Simulation summary

compound & system & method & remark & ΔE$_{B}$(Ag 3d) relative to Ag_Zn (q = -1) [eV] \\
\hline
wurtzite OZn & silver-for-zinc substitution complexed with an oxygen vacancy, charge -1, atom: Ag with 3 O at 2.36 Å and 3 Zn at 2.55 to 2.56 Å, part of the defect & PBEsol ΔSCF on r²SCAN geometries & such values missed their lab check, which had only other elements & 1.17 \\